Cs2Pb2Br3I3 (space group Pmmm, #47) by PET-OMat-S (machine-learned potential) => ΔE_f -1.28 eV per atom
BaPbRu2O6 (space group I-42m, #121) by SevenNet-l3i5 (machine-learned potential) => ΔE_f -1.31 eV per atom